Calculations on the Sn_Zn-Al_Zn associate in wurtzite zinc monoxide (P63mc) (charge +1) with r2SCAN (remark: such values missed their lab check, which had only other elements) yield a Zn 2p binding energy shift relative to defect-free bulk in the initial-state approximation (single atom 2.7 Å from the defect centre) of 0.60 eV, an average change in zinc 2p binding energy from its perfect-crystal value for 2 atoms 2.9 Å from the defect center (initial-state approximation) of 0.77 eV, a mean Zn 2p BE shift vs. defect-free bulk in the initial-state approximation (3 atoms 4.1 Å from the defect centre, lower-valued of 2 groups at this distance) of 0.53 eV, a Zn 2p BE shift vs. defect-free bulk in the initial-state approximation (single atom 4.1 Å from the defect centre, higher-valued of 2 environments at this distance) of 0.61 eV and an average change in zinc 2p binding energy from its perfect-crystal value for 2 atoms 4.6 Å from the defect center (initial-state approximation) of 0.45 eV. With r2SCAN, we obtain for the V_Zn defect in indium gallium zinc oxide (P2/m) (Ga and Zn ordered in rows, charge -2) (remark: such values missed their lab check, which had only other elements) a Zn 2p binding energy shift relative to defect-free bulk in the initial-state approximation (single atom 3.1 Å from the defect centre) of -0.89 eV, an average change in gallium 2p binding energy from its perfect-crystal value for 2 atoms 3.1 Å from the defect center (initial-state approximation) of -0.95 eV, an average change in zinc 2p binding energy from its perfect-crystal value for 2 atoms 3.2 Å from the defect center (initial-state approximation) of -0.72 eV, an average change in gallium 2p binding energy from its perfect-crystal value for 4 atoms 3.3 Å from the defect center (initial-state approximation) of -0.77 eV and an average change in indium 3d binding energy from its perfect-crystal value for 2 atoms 3.5 Å from the defect center (initial-state approximation) of -0.67 eV.